Simulation summary

DFT-HSE06 predicts that a Cr dopant on a vanadium site (Cr_V) in VP2O7 (space group P21) (1 out of 4) has a ΔE_sub of 2.36 eV.